First-principles data

* RuCuAl4 (R-3m), (11-20) surface, 6.2 Å film: PET-MAD-S 1.6 (machine-learned potential) γ_surf 1.4 J/m2
* face-centered cubic Co (111), 10.2 Å thick layer: DFT (PBE) γ_surf 2.1 J/m2; vs experiment: Co (Fm-3m): mean surface energy = 2.282 J/m² (high temperature, near melting point)
* NiCu (001) (#12), 16.8 Å thick layer: EAM (force field) γ_surf 2.7 J/m2
* θ-Al₂Cu (101), 9.5 Å thick layer: DFT (PBE) γ_surf 1.1 J/m2
* MgCdSSe (11-20) (#156), 6.3 Å thick layer: DFT (PBEsol) γ_surf 0.5 J/m2
* ZrTi₄N₅ (001) (#87), 8.6 Å thick layer: DFT (PBE) (remark: doubtful: it includes the strain energy of another functional's geometry) γ_surf 1.2 J/m2
* alpha-PbF₂ (010), 5.8 Å thick layer: DFT (PBE) γ_surf 0.3 J/m2
* La2BiO2 (I4/mmm), (101) surface, 11.6 Å film: DFT (PBE) (remark: doubtful: it includes the strain energy of another functional's geometry) γ_surf 0.7 J/m2
* Mn3Zn2Al (P4/mmm), (110) surface, 7.8 Å film: MACE-MPA-0 (machine-learned potential) γ_surf 1.6 J/m2
* Li₂MgZrO₄ (100) (#119), 8.4 Å thick layer: DFT (PBEsol) γ_surf 0.9 J/m2
* wurtzite BN (11-20), 5.1 Å thick layer: PET-OMAD-S (machine-learned potential) γ_surf 2.4 J/m2
* ZrTi2N2O (I4mm), (110) surface, 6.6 Å film: PET-OMat-S (machine-learned potential) γ_surf 0.9 J/m2
* MgZn₃O₄ (11-20) (#156), 4.9 Å thick layer: PBEsol+D3(BJ) (remark: doubtful: it includes the strain energy of another functional's geometry) γ_surf 1.6 J/m2
* zinc-blende HgSe (110) (#216), 13.0 Å thick layer: DFT-LDA (remark: doubtful: it includes the strain energy of another functional's geometry) γ_surf 0.3 J/m2
* Cu (311), 4.3 Å thick layer: DFT (PBE) (remark: doubtful: it includes the strain energy of another functional's geometry) γ_surf 1.8 J/m2; vs experiment: Cu (Fm-3m): mean surface energy = 1.67 J/m² (near melting point)
* MgZn₂Te₃ (11-20) (#156), 6.7 Å thick layer: SevenNet-0 (machine-learned potential) γ_surf 0.3 J/m2
* beta-Si3N4 (P63/m), (0001) surface, 5.8 Å film: PET-MAD-S 1.6+D3(BJ) (machine-learned potential) γ_surf 3.1 J/m2; vs experiment: Si3N4 (phase not stated): mean surface energy = 1.8 J/m² (powder, clean, not oxidised)
* D019 Ti₃In (0001) (#194), 9.5 Å thick layer: DFT-LDA (remark: doubtful: it includes the strain energy of another functional's geometry) γ_surf 2.0 J/m2
* MgAl₂ (100) (#63), 8.3 Å thick layer: r2SCAN meta-GGA (remark: doubtful: it includes the strain energy of another functional's geometry) γ_surf 1.0 J/m2
* WAlN₂ (11-20) (#156), 7.4 Å thick layer: MACE-MPA-0 (machine-learned potential) γ_surf 1.5 J/m2
* CuPt-ordered GaAlAs2 (R3m), (11-20) surface, 10.0 Å film: DFT (PBEsol) γ_surf 0.8 J/m2
* Li₂TaSbN₄ (010) (#12), 4.6 Å thick layer: DFT-LDA γ_surf 2.4 J/m2
* β-Sn (110) (#141), 8.2 Å thick layer: DFT (PBE) (remark: doubtful: it includes the strain energy of another functional's geometry) γ_surf 0.5 J/m2; vs experiment: Sn (I41/amd): mean surface energy = 0.685 J/m² (solid-vapour, at the melting point)
* SiC (11-20) (#156), 6.2 Å thick layer: non-SCC DFTB (tight binding) γ_surf 2.5 J/m2; vs experiment: SiC (phase not stated): mean surface energy = 2.8 J/m² (ceramic)
* C40 TaGe₂ (0001), 4.5 Å thick layer: r2SCAN meta-GGA γ_surf 1.7 J/m2
* ilmenite-type MgSiO₃ (0001), 13.7 Å thick layer: rigid-ion Morse (force field) γ_surf 1.5 J/m2
* SnSi₅C₂ (010) (#8), 8.9 Å thick layer: r2SCAN meta-GGA (remark: doubtful: it includes the strain energy of another functional's geometry) γ_surf 1.3 J/m2
* LaSO (Cmce), (110) surface, 13.4 Å film: PBEsol+D3(BJ) (remark: doubtful: it includes the strain energy of another functional's geometry) γ_surf 1.3 J/m2
* Sn₄GeS₃Te₂ (010) (#160), 4.2 Å thick layer: r2SCAN meta-GGA (remark: doubtful: it includes the strain energy of another functional's geometry) γ_surf 0.1 J/m2
* In₂Al₂BAs₅ (010) (#8), 7.9 Å thick layer: PBEsol+D3(BJ) (remark: doubtful: it includes the strain energy of another functional's geometry) γ_surf 0.9 J/m2
* Au3Cu (Pm-3m), (111) surface, 11.5 Å film: DFT (PBEsol) γ_surf 1.1 J/m2
* Pb₄S₃Te (100) (#12), 14.2 Å thick layer: DFT (PBE) γ_surf 0.3 J/m2